compound, space group, system, theory, remark, result
rhombohedral barium titanate, -, point defect W(Ba), r2SCAN with HSE06 band edges, "spin-orbit coupling matters here, and is left out; less sure for a partly filled d or f shell; the host's gap is unsure", (4+/3+) transition level above the valence band 2.79 eV; (4+/3+) transition level below the conduction band 1.17 eV; (3+/2+) triple donor level above the valence band 3.06 eV; (3+/2+) triple donor level below the conduction band 0.90 eV
orthorhombic antimony selenide, Pnma, "point defect Bi(Se), substitutional on Wyckoff letter c (multiplicity 4), antimony coordination number 3, mean neighbour distance 2.87 Å", HSE06 hybrid DFT, "spin-orbit coupling matters here, and is left out; a lower state may be missing; not checked against measurements", (1+/1-) transition level above the valence band 0.86 eV; (1+/1-) transition level below the conduction band 0.58 eV
an extra Ge atom in amorphous SiBCN with 8% H, -, mean over cells' lowest sites, r2SCAN meta-GGA, "not checked against measurements; the glass is a bond-switching model; the guest binds to a flaw of the glass in some cells; a charge between them is left out, as it didn't stay on the guest", (2+/0) transition level above the valence band 0.64 eV
wurtzite zinc oxide, P63mc, "Cu(Zn)-V(Zn), total magnetic moment 3 μB for q = 0 and 2 μB for q = -1", HISS, this method missed its lab check, (0/1-) acceptor level above the valence band 1.27 eV; (0/1-) acceptor level below the conduction band 2.19 eV
sinoite (disilicon dinitride oxide), -, "N(O)-N(O), energetically preferred configuration in each charge state", r2SCAN meta-GGA, not checked against measurements, (1+/0) donor level above the valence band 1.14 eV; pressure coefficient of the (+1/0) transition level relative to the valence band maximum 11 meV/GPa; pressure derivative of the (+1/0) level depth below the conduction-band minimum 55 meV/GPa
zinc-blende GaAs, F-43m, "Si on As's site next to a vacancy of As, net spin 0 μB at charge 0 and 1 μB at charge -1", HSE06 hybrid DFT, one charge is never the lowest (negative U), (0/1-) acceptor level above the valence band 1.11 eV; (0/1-) acceptor level below the conduction band 0.24 eV
cubic Y2O3, Ia-3, "Zn on Y's site, on the Y site with 6 O neighbours at a mean 2.28 Å, net spin 3 μB at charge +2 and 2 μB at charge +1, in a metastable form at charge +1", HISS, the same atoms are lower as another defect; the spin is unsure; the host itself traps this carrier about as well; this method missed its lab check, (2+/1+) double donor level above the valence band 1.06 eV; (2+/1+) double donor level below the conduction band 5.36 eV
ordered Mg0.25Zn0.75Se, P-43m, "point defect C(i), atomically ordered alloy", DD-RSH-CAM, a lower state may be missing; a charge may not be stable; the guest may have taken a host atom's site; this method missed its lab check, (4+/3+) transition level above the valence band 0.26 eV; (4+/3+) transition level below the conduction band 3.11 eV; (3+/2+) triple donor level above the valence band 0.39 eV; (3+/2+) triple donor level below the conduction band 2.98 eV
zinc-blende AlAs, F-43m, "vacancy of As, net spin 0 μB at charge +1 and 1 μB at charge 0", r2SCAN meta-GGA, one charge is never the lowest (negative U); this method missed its lab check, (1+/0) donor level above the valence band 1.14 eV; (1+/0) donor level below the conduction band 0.67 eV
alpha-quartz GeO2, P3121, "B on Ge's site, net spin 2 μB at charge +1 and 1 μB at charge 0, in a metastable form at charge 0", HISS, the same atoms are lower as another defect; this method missed its lab check, (1+/0) donor level above the valence band 1.02 eV; (1+/0) donor level below the conduction band 5.89 eV
extra Sb atom in amorphous sp²-bonded BN, -, averaged over the lowest-energy site in each cell, HSE06 on r2SCAN geometries, not checked against measurements; the glass is a bond-switching model; the guest binds to a flaw of the glass in some cells, (2+/1+) double donor level above the valence band 0.72 eV; (1+/0) donor level above the valence band 1.18 eV
cubic scandium oxide, Ia-3, point defect Mo(i), DD-RSH-CAM, a lower state may be missing; less sure for a partly filled d or f shell; a charge may not be stable; the host's gap may be too wide; this method missed its lab check, (3+/2+) triple donor level above the valence band 3.82 eV; (3+/2+) triple donor level below the conduction band 3.46 eV; (2+/1+) double donor level above the valence band 4.03 eV; (2+/1+) double donor level below the conduction band 3.25 eV
wurtzite GaN, P63mc, "Li on Ga's site next to Zn on Ga's site, in its lowest form at each charge", DD-r2SCAN, the pair may not be bound; not checked against measurements, (2-/3-) triple acceptor level above the valence band 2.34 eV; pressure coefficient of the (-2/-3) transition level relative to the valence band maximum 4 meV/GPa; pressure derivative of the (-2/-3) level depth below the conduction-band minimum 34 meV/GPa
single interstitial Mo atom in a-Ta3N5, -, averaged over the lowest-energy site in each cell, r2SCAN meta-GGA, "not checked against measurements; a learned potential made the glass; charge or spin leaves the guest in some cells; a charge between them is left out, as it didn't stay on the guest", (2+/0) transition level above the valence band 1.43 eV
4H-silicon carbide, -, "Sc(Si)-C(i), quasi-cubic Si site, spin moment 0 μB in charge state +1 and 1 μB in charge state 0", DD-r2SCAN, -, (1+/0) donor level above the valence band 1.67 eV; (1+/0) donor level below the conduction band 1.83 eV
BN, F-43m, "interstitial H, net spin 0 μB at charge +1 and 1 μB at charge 0", HISS, this method missed its lab check, (1+/0) donor level above the valence band 4.45 eV; (1+/0) donor level below the conduction band 2.20 eV